When the reaction O-H* + MoOCl4 → O-MoCl4(OH)* on a-SiO2 slab with 4.1 surface OH per nm² (1.45 nm² cell) is calculated with r²SCAN+rVV10 (remark: one patch of a glass that a learned potential made; the product is barely a minimum; the slab has a lower form), the d(H–O) of the new bond in the product is 1.06 angstrom and the d(Mo–O) of the new bond in the product is 1.92 angstrom.